Relaxed structures from a DFT study of the reaction N-AlMeCl* + N2H4 → N-AlCl(NHNH2)* + CH4 (co-reactant's ligand exchange; following N-H* + AlMe2Cl → N-AlMeCl* + CH4; the grafted Al is bonded to one N and two NH2 of the surface) on β-Si3N4(0001) with 6.0 NH2 and 6.0 NH per nm²

They can include metastable forms, forms that only their symmetry keeps from distorting, and reference structures, such as a clean host or a free molecule. Many lattices were held, and may come from another functional. Learned potentials proposed many of the starting structures, and made any amorphous part.

A slab (1 Al, 1 C, 1 Cl, 47 H, 69 N and 45 Si atoms), relaxed in r2SCAN+rVV10 with the first 60 atoms held:
164
Lattice="13.1581 0 0 -6.5791 11.3953 0 0 0 25" pbc="T T F"
H 10.907 0.976 6
H 6.859 1.361 6
H 1.971 1.461 6
H 4.328 4.775 6
H 0.28 5.159 6
H 8.55 5.26 6
H -2.251 8.573 6
H 6.859 8.958 6
H 1.971 9.058 6
H 4.546 1.866 6.36
H -0.657 2.727 6.36
H 9.269 3.005 6.359
H -2.033 5.664 6.36
H 5.922 6.525 6.36
H 2.689 6.803 6.359
H 4.546 9.463 6.36
H -0.657 10.323 6.36
H -3.89 10.602 6.359
N 8.772 0 7.197
Si 10.487 0.212 7.197
Si 7.731 1.379 7.197
Si 1.52 2.207 7.197
N -0.203 2.392 7.197
N 4.609 2.426 7.197
N 8.752 2.779 7.197
N 2.193 3.798 7.197
Si 3.908 4.011 7.197
Si 1.152 5.177 7.197
Si 8.099 6.006 7.197
N -1.97 6.225 7.197
N 6.376 6.191 7.197
N 2.173 6.577 7.197
N -4.386 7.597 7.197
Si -2.672 7.809 7.197
Si 7.731 8.975 7.197
Si 1.52 9.804 7.197
N -0.203 9.989 7.197
N 4.609 10.023 7.197
N -4.406 10.375 7.197
N 4.386 0 8.649
N 10.985 1.02 8.649
N 1.97 1.372 8.649
N 6.783 1.406 8.649
Si 5.059 1.591 8.649
Si -1.152 2.42 8.649
Si 9.251 3.586 8.649
N -2.193 3.799 8.649
N 4.406 4.818 8.649
N 0.203 5.205 8.649
N 8.549 5.171 8.649
Si -1.52 5.389 8.649
Si 5.427 6.218 8.649
Si 2.672 7.384 8.649
N 4.386 7.597 8.649
N -2.173 8.617 8.649
N 1.97 8.969 8.649
N 6.782 9.003 8.649
Si 5.059 9.188 8.649
Si -1.152 10.017 8.649
Si -3.908 11.183 8.649
Si 10.492 0.194 10.096
Si 7.74 1.384 10.091
Si 1.504 2.209 10.106
N -0.222 2.399 10.087
N 4.613 2.41 10.096
N 8.745 2.797 10.099
N 2.194 3.798 10.13
Si 3.914 4.001 10.103
Si 1.157 5.187 10.101
Si 8.087 6.007 10.104
N -1.962 6.214 10.097
N 6.363 6.188 10.094
N 2.187 6.58 10.085
N -4.379 7.597 10.138
Si -2.659 7.803 10.104
Si 7.742 8.985 10.102
Si 1.506 9.802 10.094
N -0.218 9.997 10.102
N 4.628 10.01 10.095
N -4.394 10.389 10.099
N 2.193 11.393 10.118
N 10.976 1.01 11.54
N 6.786 1.395 11.541
Si 5.07 1.579 11.549
Si -1.194 2.422 11.528
Si 2.676 7.393 11.542
N 1.968 8.963 11.523
N 1.946 1.382 11.566
Si 9.214 3.598 11.572
N 10.931 3.807 11.647
N 4.431 4.786 11.562
N 0.207 5.211 11.55
N 8.523 5.181 11.569
Si -1.51 5.384 11.558
Si 5.425 6.203 11.561
N 4.395 7.592 11.643
N -2.157 8.612 11.559
N 6.809 9.006 11.56
Si 5.086 9.181 11.557
Si -1.119 10.008 11.599
Si -3.913 11.207 11.557
N -2.19 11.39 11.675
N -0.202 2.444 12.891
N 6.433 6.234 12.946
N 2.184 6.491 12.906
N 4.603 10.051 12.94
N -4.408 10.327 12.934
Si 10.501 0.218 13.006
Si 7.733 1.289 12.976
Si 1.471 2.222 13.026
N 4.571 2.437 12.95
N 8.703 2.705 12.959
Si 3.893 4.016 13.021
Si 1.143 5.143 13.012
Si 8.126 6.022 13.033
N -2.001 6.261 12.95
Si -2.665 7.831 13.002
Si 7.725 8.967 13.031
Si 1.543 9.77 12.998
N -0.148 10.016 12.999
N 2.219 11.362 13.141
N 2.196 3.781 13.164
N -4.362 7.616 13.207
H 4.151 1.787 13.612
H 9.483 2.631 13.619
H -0.557 3.064 13.617
H -2.438 5.629 13.625
H 2.938 6.452 13.593
H 6.08 6.906 13.627
H 4.105 9.425 13.586
H -3.812 10.52 13.73
N 2.269 8.914 14.31
N 6.695 1.118 14.415
N 10.901 1.136 14.416
N 4.333 4.913 14.424
N 0.162 5.059 14.423
N 8.703 5.185 14.427
H 1.945 7.963 14.431
N 6.742 8.9 14.44
N 1.676 1.462 14.533
H 6.032 1.888 14.494
N -2.031 8.673 14.461
H 1.372 0.506 14.644
H 11.876 1.35 14.58
H 8.406 4.227 14.554
H 5.307 5.134 14.574
H -0.513 5.78 14.619
H 6.016 9.592 14.562
Al -0.929 10.594 14.603
H -1.218 8.146 14.783
H 2.423 1.679 15.168
H -2.711 8.616 15.218
H 2.146 9.405 15.188
H 10.465 0.787 15.261
H 7.274 1.108 15.253
H 0.613 4.713 15.259
H 3.863 4.657 15.281
H 8.661 5.706 15.292
H 7.195 8.65 15.308
H -3.452 11.082 15.48
C 4.155 0.016 15.631
H 4.154 1.111 15.679
Cl 0.25 9.958 16.396
H -2.161 11.085 16.644

A slab (1 Al, 1 C, 1 Cl, 47 H, 69 N and 45 Si atoms), relaxed in r2SCAN+rVV10 with the first 60 atoms held:
164
Lattice="13.1581 0 0 -6.5791 11.3953 0 0 0 25" pbc="T T F"
H 10.907 0.976 6
H 6.859 1.361 6
H 1.971 1.461 6
H 4.328 4.775 6
H 0.28 5.159 6
H 8.55 5.26 6
H -2.251 8.573 6
H 6.859 8.958 6
H 1.971 9.058 6
H 4.546 1.866 6.36
H -0.657 2.727 6.36
H 9.268 3.005 6.359
H -2.033 5.664 6.36
H 5.922 6.525 6.36
H 2.69 6.803 6.359
H 4.546 9.463 6.36
H -0.657 10.323 6.36
H -3.89 10.602 6.359
N 8.772 0 7.197
Si 10.487 0.212 7.197
Si 7.731 1.378 7.197
Si 1.52 2.207 7.197
N -0.203 2.392 7.197
N 4.609 2.426 7.197
N 8.752 2.779 7.197
N 2.193 3.798 7.197
Si 3.908 4.011 7.197
Si 1.152 5.177 7.197
Si 8.099 6.006 7.197
N -1.97 6.225 7.197
N 6.376 6.19 7.197
N 2.173 6.577 7.197
N -4.386 7.597 7.197
Si -2.672 7.809 7.197
Si 7.731 8.975 7.197
Si 1.52 9.804 7.197
N -0.203 9.989 7.197
N 4.609 10.023 7.197
N -4.406 10.375 7.197
N 4.386 0 8.649
N 10.985 1.02 8.649
N 1.97 1.372 8.649
N 6.782 1.406 8.649
Si 5.059 1.591 8.649
Si -1.152 2.42 8.649
Si 9.251 3.586 8.649
N -2.193 3.798 8.649
N 4.406 4.818 8.649
N 0.203 5.205 8.649
N 8.549 5.171 8.649
Si -1.52 5.39 8.649
Si 5.427 6.218 8.649
Si 2.672 7.384 8.649
N 4.386 7.597 8.649
N -2.173 8.617 8.649
N 1.97 8.969 8.649
N 6.782 9.003 8.649
Si 5.059 9.188 8.649
Si -1.152 10.017 8.649
Si -3.908 11.183 8.649
N 8.773 0 10.118
Si 10.493 0.203 10.091
Si 7.743 1.392 10.095
Si 1.509 2.207 10.101
N -0.213 2.404 10.086
N 4.61 2.406 10.087
N 8.753 2.802 10.095
N 2.192 3.799 10.129
Si 3.913 3.998 10.11
Si 1.158 5.188 10.103
Si 8.084 6.01 10.103
N -1.962 6.215 10.095
N 6.356 6.192 10.104
N 2.184 6.589 10.098
N -4.389 7.602 10.136
Si -2.666 7.798 10.104
Si 7.73 8.987 10.102
Si 1.512 9.807 10.094
N -0.215 9.971 10.1
N 4.611 10.01 10.1
N -4.403 10.386 10.097
N 10.978 1.037 11.515
N 6.793 1.401 11.537
Si 5.075 1.548 11.524
Si -1.161 2.424 11.541
N 1.982 8.98 11.545
N 1.958 1.368 11.551
Si 9.243 3.616 11.555
N -2.193 3.812 11.645
N 4.404 4.791 11.575
N 0.218 5.239 11.561
N 8.537 5.195 11.559
Si -1.504 5.397 11.562
Si 5.407 6.2 11.566
Si 2.677 7.397 11.554
N -2.17 8.587 11.569
N 6.777 9.012 11.555
Si 5.049 9.218 11.594
Si -1.142 9.976 11.573
Si -3.912 11.191 11.559
N -2.185 11.355 11.647
N 4.388 7.602 11.668
N -0.143 2.43 12.913
N 4.561 2.391 12.887
N 8.724 2.764 12.937
N 6.413 6.201 12.946
N -2.031 6.252 12.949
Si 10.496 0.262 12.981
Si 7.711 1.392 13.004
Si 1.548 2.213 13.013
Si 3.916 3.95 13.035
Si 1.154 5.16 13.021
Si 8.103 6 13.033
N 2.178 6.539 12.956
Si -2.699 7.82 13.03
Si 7.707 8.959 12.994
Si 1.601 9.849 12.982
N -0.111 9.979 12.963
N 4.568 10.083 12.976
N -4.427 10.325 12.953
N 8.783 0.046 13.143
N 2.2 3.805 13.154
N 8.744 7.601 13.2
H 4.202 1.772 13.611
H 9.506 2.664 13.593
H -0.481 3.11 13.595
H -2.437 5.61 13.629
H 2.93 6.528 13.645
H -3.653 10.248 13.618
H -0.442 10.689 13.622
H 5.925 6.514 13.782
N 10.876 1.283 14.323
N 6.718 1.282 14.415
N 2.115 1.412 14.424
N 0.149 5.077 14.419
N 8.66 5.187 14.445
N -2.27 8.743 14.426
N 2.292 9.064 14.427
H 11.856 1.483 14.472
H 2.013 8.088 14.512
N 6.671 9.096 14.467
H 1.877 0.455 14.622
H 6.037 2.015 14.575
H 8.395 4.22 14.575
N 4.454 4.436 14.577
H -0.516 5.821 14.576
H -1.29 8.957 14.554
H 5.436 4.65 14.687
Al 4.516 9.291 14.657
H 6.871 10.016 14.86
H 3.919 5.094 15.121
H 10.452 0.981 15.189
H 2.26 1.974 15.25
H 6.975 8.423 15.168
H 7.236 1.086 15.263
H 0.611 4.797 15.274
H 8.617 5.713 15.307
H -2.698 8.434 15.289
H 1.958 9.547 15.26
Cl 4.506 7.266 15.572
C 4.545 10.373 16.325
H 5.316 11.152 16.359
H 3.599 10.873 16.574
H 4.746 9.695 17.163

A slab (1 Al, 1 C, 1 Cl, 47 H, 69 N and 45 Si atoms), relaxed in r2SCAN+rVV10 with the first 60 atoms held:
164
Lattice="13.1581 0 0 -6.5791 11.3953 0 0 0 25" pbc="T T F"
H 10.907 0.976 6
H 6.859 1.361 6
H 1.971 1.461 6
H 4.328 4.775 6
H 0.28 5.159 6
H 8.55 5.26 6
H -2.251 8.573 6
H 6.859 8.958 6
H 1.971 9.058 6
H 4.546 1.866 6.36
H -0.657 2.727 6.36
H 9.269 3.005 6.359
H -2.033 5.664 6.36
H 5.922 6.525 6.36
H 2.689 6.803 6.359
H 4.546 9.463 6.36
H -0.657 10.323 6.36
H -3.89 10.602 6.359
N 8.772 0 7.197
Si 10.487 0.212 7.197
Si 7.731 1.379 7.197
Si 1.52 2.207 7.197
N -0.203 2.392 7.197
N 4.609 2.426 7.197
N 8.752 2.779 7.197
N 2.193 3.798 7.197
Si 3.908 4.011 7.197
Si 1.152 5.177 7.197
Si 8.099 6.006 7.197
N -1.97 6.225 7.197
N 6.376 6.191 7.197
N 2.173 6.577 7.197
N -4.386 7.597 7.197
Si -2.672 7.809 7.197
Si 7.731 8.975 7.197
Si 1.52 9.804 7.197
N -0.203 9.989 7.197
N 4.609 10.023 7.197
N -4.406 10.375 7.197
N 4.386 0 8.649
N 10.985 1.02 8.649
N 1.97 1.372 8.649
N 6.783 1.406 8.649
Si 5.059 1.591 8.649
Si -1.152 2.42 8.649
Si 9.251 3.586 8.649
N -2.193 3.799 8.649
N 4.406 4.818 8.649
N 0.203 5.205 8.649
N 8.549 5.171 8.649
Si -1.52 5.389 8.649
Si 5.427 6.218 8.649
Si 2.672 7.384 8.649
N 4.386 7.597 8.649
N -2.173 8.617 8.649
N 1.97 8.969 8.649
N 6.782 9.003 8.649
Si 5.059 9.188 8.649
Si -1.152 10.017 8.649
Si -3.908 11.183 8.649
N 8.773 0.001 10.117
Si 10.494 0.202 10.09
Si 7.744 1.392 10.095
Si 1.509 2.207 10.101
N -0.213 2.404 10.086
N 4.61 2.405 10.086
N 8.754 2.801 10.094
N 2.193 3.798 10.129
Si 3.914 3.998 10.109
Si 1.158 5.187 10.103
Si 8.084 6.01 10.102
N -1.961 6.215 10.095
N 6.357 6.192 10.103
N 2.184 6.59 10.097
N -4.389 7.602 10.136
Si -2.666 7.798 10.104
Si 7.73 8.988 10.102
Si 1.512 9.808 10.093
N -0.215 9.971 10.1
N 4.613 10.01 10.1
N -4.403 10.386 10.097
N 10.979 1.037 11.515
N 6.793 1.401 11.537
Si 5.075 1.547 11.523
Si -1.161 2.425 11.541
N 1.982 8.98 11.544
N 1.957 1.368 11.552
Si 9.243 3.616 11.554
N -2.194 3.812 11.644
N 4.406 4.79 11.574
N 0.219 5.24 11.561
N 8.536 5.194 11.559
Si -1.504 5.397 11.562
Si 5.407 6.2 11.564
Si 2.679 7.398 11.551
N -2.169 8.585 11.57
N 6.777 9.011 11.554
Si 5.05 9.218 11.593
Si -1.142 9.975 11.573
Si -3.913 11.19 11.561
N -2.186 11.354 11.646
N 4.389 7.603 11.664
N -0.143 2.435 12.913
N 4.559 2.389 12.885
N 8.725 2.764 12.936
N 6.413 6.204 12.944
N -2.03 6.25 12.95
Si 10.496 0.261 12.981
Si 7.712 1.392 13.003
Si 1.548 2.216 13.014
Si 3.918 3.949 13.034
Si 1.157 5.163 13.02
Si 8.102 5.999 13.033
N 2.184 6.54 12.953
Si -2.699 7.818 13.031
Si 7.707 8.957 12.994
Si 1.601 9.85 12.981
N -0.112 9.98 12.963
N 4.567 10.082 12.975
N -4.429 10.324 12.954
N 8.783 0.047 13.142
N 2.203 3.806 13.154
N 8.745 7.6 13.2
H 4.2 1.77 13.61
H 9.508 2.662 13.591
H -0.478 3.114 13.598
H -2.437 5.607 13.63
H 2.934 6.531 13.642
H -3.655 10.246 13.618
H -0.441 10.692 13.621
H 5.924 6.516 13.78
N 10.878 1.282 14.322
N 6.717 1.284 14.414
N 2.112 1.412 14.423
N 0.162 5.089 14.426
N 8.656 5.185 14.446
N -2.269 8.741 14.426
N 2.291 9.066 14.426
H 11.858 1.484 14.467
H 2.014 8.089 14.509
N 6.666 9.087 14.464
H 1.872 0.454 14.616
H 6.036 2.016 14.57
H 8.392 4.217 14.569
N 4.461 4.433 14.575
H -0.506 5.834 14.572
H -1.29 8.961 14.552
H 5.443 4.649 14.681
Al 4.51 9.288 14.656
H 6.862 10.008 14.86
H 3.928 5.09 15.121
H 10.457 0.98 15.189
H 6.973 8.416 15.166
H 7.235 1.094 15.263
H 2.251 1.97 15.253
H 0.654 4.859 15.28
H 8.594 5.709 15.308
H -2.693 8.427 15.29
H 1.954 9.547 15.259
Cl 4.486 7.262 15.574
C 4.551 10.374 16.322
H 5.323 11.152 16.348
H 3.608 10.877 16.576
H 4.756 9.698 17.161

A slab (1 Al, 1 C, 1 Cl, 51 H, 71 N and 45 Si atoms), relaxed in r2SCAN+rVV10 with the first 60 atoms held:
170
Lattice="13.1581 0 0 -6.5791 11.3953 0 0 0 25" pbc="T T F"
H 10.907 0.976 6
H 6.859 1.361 6
H 1.971 1.461 6
H 4.328 4.775 6
H 0.28 5.159 6
H 8.55 5.26 6
H -2.251 8.573 6
H 6.859 8.958 6
H 1.971 9.058 6
H 4.546 1.866 6.36
H -0.657 2.727 6.36
H 9.269 3.005 6.359
H -2.033 5.664 6.36
H 5.922 6.525 6.36
H 2.689 6.803 6.359
H 4.546 9.463 6.36
H -0.657 10.323 6.36
H -3.89 10.602 6.359
N 8.772 0 7.197
Si 10.487 0.212 7.197
Si 7.731 1.379 7.197
Si 1.52 2.207 7.197
N -0.203 2.392 7.197
N 4.609 2.426 7.197
N 8.752 2.779 7.197
N 2.193 3.798 7.197
Si 3.908 4.011 7.197
Si 1.152 5.177 7.197
Si 8.099 6.006 7.197
N -1.97 6.225 7.197
N 6.376 6.191 7.197
N 2.173 6.577 7.197
N -4.386 7.597 7.197
Si -2.672 7.809 7.197
Si 7.731 8.975 7.197
Si 1.52 9.804 7.197
N -0.203 9.989 7.197
N 4.609 10.023 7.197
N -4.406 10.375 7.197
N 4.386 0 8.649
N 10.985 1.02 8.649
N 1.97 1.372 8.649
N 6.783 1.406 8.649
Si 5.059 1.591 8.649
Si -1.152 2.42 8.649
Si 9.251 3.586 8.649
N -2.193 3.799 8.649
N 4.406 4.818 8.649
N 0.203 5.205 8.649
N 8.549 5.171 8.649
Si -1.52 5.389 8.649
Si 5.427 6.218 8.649
Si 2.672 7.384 8.649
N 4.386 7.597 8.649
N -2.173 8.617 8.649
N 1.97 8.969 8.649
N 6.782 9.003 8.649
Si 5.059 9.188 8.649
Si -1.152 10.017 8.649
Si -3.908 11.183 8.649
N 8.779 0.002 10.124
Si 10.503 0.19 10.096
Si 7.745 1.388 10.099
Si 1.506 2.211 10.098
N -0.219 2.394 10.093
N 4.625 2.414 10.093
N 8.761 2.796 10.096
N 2.196 3.797 10.121
Si 3.918 3.999 10.108
Si 1.164 5.187 10.097
Si 8.086 6.008 10.1
N -1.961 6.212 10.095
N 6.363 6.187 10.097
N 2.178 6.591 10.092
N -4.389 7.6 10.127
Si -2.668 7.796 10.097
Si 7.727 8.987 10.101
Si 1.514 9.809 10.097
N -0.213 9.992 10.086
N 4.623 10.001 10.126
N -4.405 10.389 10.093
N 10.981 1.011 11.547
Si 5.092 1.586 11.549
Si 2.675 7.404 11.546
N -2.163 8.6 11.547
N 1.959 8.982 11.549
Si -1.17 10.012 11.529
Si -3.909 11.209 11.544
N 4.386 0.005 11.626
N 1.946 1.377 11.55
N 6.812 1.41 11.557
Si -1.163 2.41 11.551
Si 9.251 3.608 11.55
N 4.413 4.79 11.565
N 0.225 5.215 11.552
N 8.545 5.185 11.556
Si -1.491 5.388 11.553
Si 5.407 6.202 11.552
N 4.384 7.587 11.626
N 6.791 9.008 11.564
Si 5.055 9.186 11.644
N -2.188 3.804 11.652
N -0.15 2.44 12.936
N 4.584 2.434 12.933
N 8.751 2.727 12.93
N 6.428 6.227 12.927
N -1.987 6.254 12.943
N 2.188 6.514 12.918
N -0.169 10.037 12.904
N -4.382 10.33 12.931
Si 10.494 0.146 12.969
Si 7.742 1.354 13.027
Si 1.554 2.217 13.014
Si 3.916 4.001 13.044
Si 1.163 5.158 13.01
Si 8.116 6.01 13.018
Si -2.658 7.822 13.01
Si 7.77 8.96 12.969
Si 1.518 9.795 13.019
N 4.585 9.996 13.064
N 2.204 3.801 13.15
N -4.361 7.59 13.155
N 2.209 11.379 13.187
H 4.166 1.809 13.623
H -0.448 3.175 13.584
H -2.403 5.622 13.627
H -3.62 10.293 13.608
H -0.595 10.592 13.637
H 9.396 2.853 13.702
H 2.826 6.661 13.695
H 5.916 6.499 13.761
H 12.1 1.306 14.182
N 11.264 0.764 14.422
N 2.123 1.392 14.415
N 0.172 5.081 14.422
N 8.645 5.187 14.444
H 1.06 8.079 14.43
N -2.235 8.722 14.43
N 6.883 1.436 14.518
N 4.446 4.621 14.546
N 1.682 8.881 14.471
N 6.859 9.104 14.469
H 1.777 0.464 14.604
H 6.097 2.074 14.561
H 8.242 4.282 14.646
H -0.507 5.812 14.577
H 2.608 8.486 14.646
H -1.253 8.869 14.62
H 5.446 4.679 14.686
H 6.493 8.206 14.792
H 6.67 0.592 15.031
H 4.014 5.407 15.014
Al 5.126 10.172 14.966
H 10.76 1.204 15.19
H 7.521 9.384 15.192
H 2.155 1.954 15.256
H 0.663 4.836 15.273
H 8.651 5.764 15.276
H -2.711 8.404 15.266
H 8.783 0.579 15.611
Cl 4.479 7.786 15.675
H 2.54 9.781 15.909
N 3.31 10.413 16.158
N 9.365 0.347 16.417
H -6.085 11.251 16.379
C 6.126 10.743 16.625
H 3.728 10.083 17.024
H 12.151 0.069 17.241
H 8.725 0.298 17.208
H 6.396 9.903 17.282

A slab (1 Al, 1 C, 1 Cl, 51 H, 71 N and 45 Si atoms), relaxed in r2SCAN+rVV10 with the first 60 atoms held:
170
Lattice="13.1581 0 0 -6.5791 11.3953 0 0 0 25" pbc="T T F"
H 10.907 0.976 6
H 6.859 1.361 6
H 1.971 1.461 6
H 4.328 4.775 6
H 0.28 5.159 6
H 8.55 5.26 6
H -2.251 8.573 6
H 6.859 8.958 6
H 1.971 9.058 6
H 4.546 1.866 6.36
H -0.657 2.727 6.36
H 9.269 3.005 6.359
H -2.033 5.664 6.36
H 5.922 6.525 6.36
H 2.689 6.803 6.359
H 4.546 9.463 6.36
H -0.657 10.323 6.36
H -3.89 10.602 6.359
N 8.772 0 7.197
Si 10.487 0.212 7.197
Si 7.731 1.379 7.197
Si 1.52 2.207 7.197
N -0.203 2.392 7.197
N 4.609 2.426 7.197
N 8.752 2.779 7.197
N 2.193 3.798 7.197
Si 3.908 4.011 7.197
Si 1.152 5.177 7.197
Si 8.099 6.006 7.197
N -1.97 6.225 7.197
N 6.376 6.191 7.197
N 2.173 6.577 7.197
N -4.386 7.597 7.197
Si -2.672 7.809 7.197
Si 7.731 8.975 7.197
Si 1.52 9.804 7.197
N -0.203 9.989 7.197
N 4.609 10.023 7.197
N -4.406 10.375 7.197
N 4.386 0 8.649
N 10.985 1.02 8.649
N 1.97 1.372 8.649
N 6.783 1.406 8.649
Si 5.059 1.591 8.649
Si -1.152 2.42 8.649
Si 9.251 3.586 8.649
N -2.193 3.799 8.649
N 4.406 4.818 8.649
N 0.203 5.205 8.649
N 8.549 5.171 8.649
Si -1.52 5.389 8.649
Si 5.427 6.218 8.649
Si 2.672 7.384 8.649
N 4.386 7.597 8.649
N -2.173 8.617 8.649
N 1.97 8.969 8.649
N 6.782 9.003 8.649
Si 5.059 9.188 8.649
Si -1.152 10.017 8.649
Si -3.908 11.183 8.649
N 8.78 0 10.126
Si 10.5 0.194 10.095
Si 7.747 1.39 10.1
Si 1.504 2.215 10.096
N -0.221 2.397 10.094
N 4.623 2.414 10.089
N 8.764 2.799 10.1
N 2.191 3.801 10.121
Si 3.914 3.997 10.106
Si 1.159 5.192 10.101
Si 8.086 6.008 10.101
N -1.962 6.214 10.096
N 6.365 6.18 10.094
N 2.169 6.596 10.095
N 8.767 7.602 10.136
Si -2.668 7.799 10.101
Si 7.73 8.99 10.105
Si 1.512 9.803 10.111
N -0.214 9.984 10.084
N 4.62 10.002 10.103
N -4.408 10.393 10.094
Si 5.098 1.582 11.539
Si 5.405 6.182 11.546
Si -1.162 10.011 11.534
Si -3.898 11.224 11.533
N 4.392 0.004 11.608
N 10.994 1.007 11.55
N 1.942 1.383 11.551
N 6.817 1.42 11.557
Si -1.161 2.415 11.555
Si 9.251 3.615 11.557
N 4.409 4.777 11.568
N 0.222 5.227 11.562
N 8.544 5.195 11.563
Si -1.496 5.396 11.559
Si 2.663 7.41 11.553
N 4.381 7.56 11.584
N -2.176 8.605 11.554
N 1.953 8.985 11.573
N 6.786 9.024 11.579
Si 5.041 9.148 11.576
N -2.187 3.808 11.656
N -0.156 2.43 12.948
N 4.58 2.422 12.914
N 8.758 2.733 12.939
N 6.418 6.229 12.922
N -2.024 6.261 12.94
N 2.177 6.546 12.945
N -0.164 10.047 12.899
N -4.364 10.353 12.931
Si 10.496 0.127 12.954
Si 7.738 1.358 13.031
Si 1.552 2.228 13.014
Si 3.915 3.98 13.044
Si 1.164 5.179 13.021
Si 8.102 6.024 13.022
Si -2.673 7.837 13.024
Si 7.766 9.005 12.985
N 4.511 9.94 12.954
Si 1.52 9.809 13.063
N 8.8 0.006 13.188
N 2.198 3.813 13.152
N -4.395 7.621 13.207
H 4.23 1.795 13.635
H -0.461 3.156 13.603
H -2.418 5.626 13.633
H -3.575 10.27 13.577
H -0.527 10.671 13.617
H 9.426 2.837 13.696
H 5.926 6.606 13.734
H 2.826 6.714 13.712
H 12.18 1.155 14.192
N 11.368 0.574 14.429
N 6.759 1.295 14.442
N 2.127 1.422 14.418
N 0.16 5.098 14.427
N 8.639 5.196 14.444
N -2.229 8.747 14.426
H 1.908 0.457 14.593
H 8.244 4.281 14.618
N 4.445 4.546 14.567
H 5.439 4.722 14.648
H -0.489 5.859 14.577
H -1.245 8.951 14.556
N 1.713 9.058 14.584
N 6.899 9.325 14.57
H 6.094 2.026 14.65
H 1.521 8.069 14.65
Al 5 9.889 14.737
H 3.965 5.308 15.026
H 6.874 8.472 15.133
H -5.636 9.964 15.063
H 2.491 9.31 15.185
H 7.194 0.91 15.268
H 10.902 0.919 15.276
H 2.223 1.972 15.26
H 0.657 4.868 15.279
H 8.615 5.758 15.285
Cl 4.643 7.591 15.318
H -2.639 8.404 15.286
N 4.24 10.181 16.384
H 0.381 0.527 16.675
N 10.484 0.041 16.985
H 4.064 9.401 17.007
H -4.711 11.028 17.106
H 9.515 0.021 17.296
C -5.703 11.333 17.448
H 6.849 10.453 17.665
H 11.058 0.201 17.811
H 0.99 0.543 18.347
